Pb2Ge2SSeTe2 (Pmm2) was studied in SevenNet-l3i5 (machine-learned potential) (remark: doubtful: the cell and its end members may not have kept one structure), where its enthalpy of mixing ΔH_mix from the Pmm2 end members Pb4SSeTe2 and Ge4SSeTe2 equals 31.97 meV/atom.